DFT results

Task: estimate the revTPSS result for CoGe2TeO6 (Fm-3m).
Answer: electronic density of states near the Fermi level (within about 0.2 eV) 0.581 states/eV per atom, degree of spin polarisation around EF -97.74 % and largest atomic spin magnetic moment 2.513 μ_B